Simulation summary

monoclinic ordered Hg0.6Zn0.4Se (Cm) ([100] axis strained uniaxially by +3%) was studied in DFT-r2SCAN, where its energy relative to the unstrained cell equals 4.917 meV/atom and its uniaxial stress, positive in tension equals 2.007 GPa.